DFT results

- Mg$_{5}$ZnO$_{6}$ [R32], B at the Zn position, 1 in 4: r²SCAN substitution energy E_sub 2.1 eV
- tetragonal MgBi2O6 [P42/mnm], fluorine dopant on an oxygen site (F_O) (site 1 of 2), substituted fraction x = 1/24: r²SCAN substitution energy E_sub -1.9 eV